DFT results

HfO2 [Pca21], F on O's site next to Y on Hf's site, charge +1, spin 1/2, on the O site with 3 Hf at a mean 2.10 Å, about C1 symmetry, nucleus: O with 3 Hf at 2.04 to 2.28 Å, 2.39 Å from the atom with the most spin by DD-PBE0 on HSE06 geometries (remark: the electron may be partly the host's own) -> isotropic hyperfine parameter a for ¹⁷O -32.1 MHz, anisotropic ¹⁷O hyperfine coupling constant b (A∥ = a + 2b) -42.5 MHz, ¹⁷O C$_{Q}$ -4.21 MHz, net unpaired spin inside the atomic Voronoi polyhedron 0.259 electrons
HfZrO4 [Pc], Ta on Hf's site next to interstitial H, polar orthorhombic phase, Hf and Zr in alternate (001) planes, charge -1, spin 1/2, about C1 symmetry, nucleus: O with 1 Ta at 2.12 Å, 2 Zr at 2.19 to 2.23 Å and 1 Hf at 2.26 Å, 2.12 Å from the atom with the most spin by HSE -> isotropic hyperfine parameter a for ¹⁷O 0.71 MHz, anisotropic ¹⁷O hyperfine coupling constant b (A∥ = a + 2b) -4.49 MHz, ¹⁷O C$_{Q}$ 1.76 MHz, asymmetry parameter of the electric-field-gradient (EFG) tensor 0.22, net unpaired spin inside the atomic Voronoi polyhedron 0.038 electrons, p-orbital spin population in the atom's PAW sphere 0.010 electrons
beta-Ga2O3 [C2/m], Mg on Ga's site next to Sn on Ga's site, charge +1, spin 1/2, on the Ga site with 6 O at a mean 2.00 Å and the Ga site with 6 O at a mean 2.00 Å, about C1 symmetry, nucleus: O with 3 Ga at 1.84 to 1.96 Å, 3.03 Å from the atom with the most spin by DD-PBE0 on HSE06 geometries -> isotropic hyperfine parameter a for ¹⁷O -4.10 MHz, anisotropic ¹⁷O hyperfine coupling constant b (A∥ = a + 2b) -3.92 MHz, ¹⁷O C$_{Q}$ 4.73 MHz, net unpaired spin inside the atomic Voronoi polyhedron 0.020 electrons
sapphire (Al$_{2}$O$_{3}$), Zn-for-Al substitution complexed with an O-site vacancy, charge +2, spin 1/2, about C1 symmetry, nucleus: O with 4 Al at 1.86 to 1.98 Å, 2.69 Å from the atom with the most spin, mean of 2 alike by HSE -> isotropic hyperfine parameter a for ¹⁷O -2.83 MHz, anisotropic ¹⁷O hyperfine coupling constant b (A∥ = a + 2b) -4.13 MHz, ¹⁷O C$_{Q}$ 1.90 MHz, asymmetry parameter of the electric-field-gradient (EFG) tensor 0.64, net unpaired spin inside the atomic Voronoi polyhedron 0.023 electrons, spin-up minus spin-down s occupation in the atom's PAW sphere 0.001 electrons
monoclinic ZrO$_{2}$ [P2$_{1}$/c], La-for-Zr substitution complexed with a N-for-O substitution, charge +3, spin 1/2, on the O site with 3 Zr at a mean 2.09 Å, about C1 symmetry, nucleus: O with 4 Zr at 2.11 to 2.29 Å, 2.56 Å from the atom with the most spin by r2SCAN on HSE06 geometries (remark: in a test radical the isotropic part was over 25% off the all-electron value) -> isotropic hyperfine parameter a for ¹⁷O -10.3 MHz, anisotropic ¹⁷O hyperfine coupling constant b (A∥ = a + 2b) -3.24 MHz
quartz (SiO$_{2}$) [P3$_{2}$21], Hf-for-Si substitution complexed with a Hf-for-Si substitution, charge -1, spin 1/2, about C1 symmetry, nucleus: O with 1 Si at 1.58 Å and 1 Hf at 1.95 Å, 3.7 Å from the atom with the most spin by r2SCAN on HSE06 geometries (remark: in a test radical the isotropic part was over 25% off the all-electron value) -> isotropic hyperfine parameter a for ¹⁷O -33.9 MHz, anisotropic ¹⁷O hyperfine coupling constant b (A∥ = a + 2b) -3.21 MHz
hexagonal La$_{2}$O$_{3}$, N-for-O substitution complexed with a N-for-O substitution, charge +3, spin 1/2, on the O site with 4 La at a mean 2.39 Å and the O site with 4 La at a mean 2.39 Å, about Ci symmetry, nucleus: O with 4 La at 2.37 to 2.45 Å, 2.86 Å from the atom with the most spin, mean of 2 alike by r2SCAN on HSE06 geometries (remark: in a test radical the isotropic part was over 25% off the all-electron value) -> isotropic hyperfine parameter a for ¹⁷O -3.66 MHz, anisotropic ¹⁷O hyperfine coupling constant b (A∥ = a + 2b) -2.01 MHz
tetragonal rutile SnO$_{2}$, Ga-for-Sn substitution complexed with a Ta-for-Sn substitution, charge +1, spin 1/2, about Cs symmetry, nucleus: O with 1 Ga at 2.16 Å and 2 Sn at 2.19 to 2.21 Å, with the most spin by HSE -> isotropic hyperfine parameter a for ¹⁷O -52.9 MHz, anisotropic ¹⁷O hyperfine coupling constant b (A∥ = a + 2b) -132 MHz, ¹⁷O C$_{Q}$ -13.3 MHz, asymmetry parameter of the electric-field-gradient (EFG) tensor 0.16, net unpaired spin inside the atomic Voronoi polyhedron 0.903 electrons, spin-up minus spin-down s occupation in the atom's PAW sphere 0.013 electrons